| Compound | Space group | System | Method | Remark | Result |
|---|---|---|---|---|---|
| tetragonal copper(II) chromite | I4_1/amd | - | Meep, on r2SCAN+U with the gap of HSE06 | - | WGP extinction ratio at 248 nm 7.5 dB; optical transmission through the wire-grid polarizer (WGP) at 248 nm 76 % |
| La3Sb2S | Fddd | - | Meep, on r2SCAN+rVV10 | - | WGP extinction ratio at 248 nm 30.5 dB; optical transmission through the wire-grid polarizer (WGP) at 248 nm 44 % |
| ZnPd6Zr | P4/mmm | - | Meep, on r2SCAN | - | WGP extinction ratio at 248 nm 22.3 dB; optical transmission through the wire-grid polarizer (WGP) at 248 nm 46 % |
| AlV2 | I4/mmm | - | Meep, on r2SCAN | - | WGP extinction ratio at 248 nm 24.9 dB; optical transmission through the wire-grid polarizer (WGP) at 248 nm 49 % |
| silver orthoarsenate | P-43n | - | Meep, on r2SCAN with the gap of HSE06 | - | WGP extinction ratio at 248 nm 6.7 dB; optical transmission through the wire-grid polarizer (WGP) at 248 nm 76 % |
| Sn4Cu3CaO12 | Im-3 | - | Meep, on r2SCAN+U with the gap of HSE06 | - | WGP extinction ratio at 248 nm 10.0 dB; optical transmission through the wire-grid polarizer (WGP) at 248 nm 67 % |
| Ga2PbO4 | Ama2 | - | Meep, on r2SCAN+rVV10 with the gap of HSE06 | - | WGP extinction ratio at 248 nm 6.5 dB; optical transmission through the wire-grid polarizer (WGP) at 248 nm 79 % |
| HfZnAl2 | Cmcm | - | Meep, on r2SCAN | - | WGP extinction ratio at 248 nm 28.6 dB; optical transmission through the wire-grid polarizer (WGP) at 248 nm 55 % |
| OsAc6O12 | R-3 | - | Meep, on r2SCAN with the gap of HSE06 | - | WGP extinction ratio at 248 nm 4.9 dB; optical transmission through the wire-grid polarizer (WGP) at 248 nm 74 % |
| Mn5SiB2 | I4/mcm | - | Meep, on r2SCAN | - | WGP extinction ratio at 248 nm 30.4 dB; optical transmission through the wire-grid polarizer (WGP) at 248 nm 45 % |
| Zn5Au5Sr2 | Pmmm | - | Meep, on r2SCAN | - | WGP extinction ratio at 248 nm 19.3 dB; optical transmission through the wire-grid polarizer (WGP) at 248 nm 42 % |
| Cu2FeO2(BO3) | P21/c | - | Meep, on r2SCAN+U with the gap of HSE06 | - | WGP extinction ratio at 248 nm 16.6 dB; optical transmission through the wire-grid polarizer (WGP) at 248 nm 57 % |
| Hg4Te3Se | Pmn21 | - | Meep, on r2SCAN+rVV10 | - | WGP extinction ratio at 248 nm 19.1 dB; optical transmission through the wire-grid polarizer (WGP) at 248 nm 51 % |
| FeTa4Ge | P4/mcc | - | Meep, on r2SCAN | - | WGP extinction ratio at 248 nm 34.5 dB; optical transmission through the wire-grid polarizer (WGP) at 248 nm 45 % |
| AlPt6Cr | P4/mmm | - | Meep, on r2SCAN | - | WGP extinction ratio at 248 nm 22.1 dB; optical transmission through the wire-grid polarizer (WGP) at 248 nm 46 % |
| MnCu2Te3 | P2_1/m | gap: HSE06, wavelength: 248, period: 100, width: 30, height: 150 | an index that was given by hand | with an index that was given by hand | WGP extinction ratio at 248 nm 28.0 dB; optical transmission through the wire-grid polarizer (WGP) at 248 nm 45 %; film refractive index at 248 nm 1.98; thin-film extinction coefficient (k) at λ = 248 nm 2.10 |